Computed values

According to PBEsol, B4AsN3 in P-43m has a harmonic mean of the directional hole effective masses of 0.377 m_0, a modulus of rigidity (Hill average) of 236.7 GPa, a VRH-averaged elastic modulus E of 549.4 GPa, a maximum zone-centre vibrational frequency of the computational cell of 1139 cm-1, a mixing enthalpy with respect to F-43m BN and F-43m BAs of 671.8 meV/atom and a Poisson's ratio (Voigt–Reuss–Hill average) of 0.160.